crystal & system & method & remark & result \\
\hline
•Ge≡Ge3 defect near the SiO$_{2}$/Ge(001) interface & 0.7 angstroms inside the germanium from interface 1 & HSE & one site in one model; one charge is only metastable; this method failed its lab check on Si and SiC & vertical level above valence band of Ge (charge 0 to -1) 0.37 eV; relaxation energy after the vertical transition (charge 0 to -1) 0.42 eV; mass-weighted displacement ΔQ between the charge states (0/-1) 4.5 amu^½ Å \\
interstitial hydrogen near the interface between GeO$_{2}$ and Ge(001) & interface 2, 2.5 Å deep in Ge, 1 bonded O neighbours when charged +1, 1 bonded Ge when charged -1 & HSE & one site in one model; a metastable level; includes a wider rearrangement of the stack; this method missed its lab check & vertical level above valence band of Ge (charge 0 to -1) 0.58 eV; relaxation energy after the vertical transition (charge 0 to -1) 0.44 eV; vertical level above valence band of Ge (charge -1 to 0) -0.06 eV; relaxation energy after the vertical transition (charge -1 to 0) 0.20 eV; mass-weighted displacement ΔQ between the charge states (0/-1) 4.2 amu^½ Å \\